{"compound": "monoclinic hafnium oxide", "system": "Ag on the Hf site (Ag_Hf), net spin 0 μB at charge -1 and 1 μB at charge -2", "method": "DD-r²SCAN", "remark": "such values missed their lab check", "reorganization energy in charge state -1, from the optimized geometry of charge state -2 [eV]": 1.20, "electron–phonon coupling strength (Huang–Rhys factor) in charge state -1, from the geometry of charge state -2": 36, "effective vibrational quantum ħΩ at charge -1 along the generalized coordinate Q between charge states -1 and -2 [meV]": 28, "reorganization energy in charge state -2, from the optimized geometry of charge state -1 [eV]": 1.29, "electron–phonon coupling strength (Huang–Rhys factor) in charge state -2, from the geometry of charge state -1": 43, "effective vibrational quantum ħΩ at charge -2 along the generalized coordinate Q between charge states -1 and -2 [meV]": 26}
{"compound": "4H-SiC", "space_group": "P63mc", "system": "interstitial Co, net spin 2 μB at charge +1 and 1 μB at charge 0, in a metastable form at charge 0", "method": "DD-r²SCAN", "remark": "one charge is never the lowest (negative U); from an extrapolated curve; such values missed their lab check", "reorganization energy in charge state 0, from the optimized geometry of charge state +1 [eV]": 1.02}
{"compound": "β-Si3N4", "space_group": "P63/m", "system": "Si on N's site, on the N site with 3 Si neighbours at a mean 1.73 Å, net spin 0 μB at charge +1 and 1 μB at charge 0", "method": "DD-r²SCAN", "remark": "one charge is never the lowest (negative U); such values missed their lab check", "reorganization energy in charge state +1, from the optimized geometry of charge state 0 [eV]": 1.36, "electron–phonon coupling strength (Huang–Rhys factor) in charge state +1, from the geometry of charge state 0": 23, "effective vibrational quantum ħΩ at charge +1 along the generalized coordinate Q between charge states +1 and 0 [meV]": 55, "reorganization energy in charge state 0, from the optimized geometry of charge state +1 [eV]": 1.48, "electron–phonon coupling strength (Huang–Rhys factor) in charge state 0, from the geometry of charge state +1": 44, "effective vibrational quantum ħΩ at charge 0 along the generalized coordinate Q between charge states +1 and 0 [meV]": 30}
{"compound": "α-quartz silica", "system": "P–vacancy defect pair (P_Si–V_O), net spin 1 μB at charge +2 and 0 μB at charge +1, in a metastable form at charge +1", "method": "DD-r²SCAN", "remark": "such values missed their lab check", "reorganization energy in charge state +2, from the optimized geometry of charge state +1 [eV]": 1.88, "electron–phonon coupling strength (Huang–Rhys factor) in charge state +2, from the geometry of charge state +1": 35, "effective vibrational quantum ħΩ at charge +2 along the generalized coordinate Q between charge states +2 and +1 [meV]": 47, "reorganization energy in charge state +1, from the optimized geometry of charge state +2 [eV]": 2.10, "electron–phonon coupling strength (Huang–Rhys factor) in charge state +1, from the geometry of charge state +2": 36, "effective vibrational quantum ħΩ at charge +1 along the generalized coordinate Q between charge states +2 and +1 [meV]": 53}
{"compound": "c-silicon", "system": "Ta interstitial defect (Ta_i), net spin 1 μB at charge 0 and 0 μB at charge -1", "method": "HISS", "remark": "such values missed their lab check", "reorganization energy in charge state 0, from the optimized geometry of charge state -1 [eV]": 0.09, "electron–phonon coupling strength (Huang–Rhys factor) in charge state 0, from the geometry of charge state -1": 3.5, "effective vibrational quantum ħΩ at charge 0 along the generalized coordinate Q between charge states 0 and -1 [meV]": 25, "reorganization energy in charge state -1, from the optimized geometry of charge state 0 [eV]": 0.08, "electron–phonon coupling strength (Huang–Rhys factor) in charge state -1, from the geometry of charge state 0": 3.0, "effective vibrational quantum ħΩ at charge -1 along the generalized coordinate Q between charge states 0 and -1 [meV]": 26}